First-principles data

Formula, Symmetry, Case, Functional, Remark, Result
tetragonal Al10CoTi5, P4mm, -, PET-OMat-S (machine-learned potential), -, bulk modulus 111 GPa
trigonal ordered Mg0.5Zn0.5O, P3m1, "P3m1-ordered, unlike-pair fraction 17%", DFT-PBEsol, -, energy relative to the P3m1 ordering with 33% unlike pairs 2.107 meV per atom
tetragonal Sr2GeSi2O8, P4bm, -, SevenNet-l3i5 (machine-learned potential), -, E_f -2.64 eV per atom
orthorhombic Sn2Cu3Ag3, Pmm2, (100)-plane biaxial strain: +0.75%, DFT-PBE, doubtful, elastic strain energy 0.575 meV per atom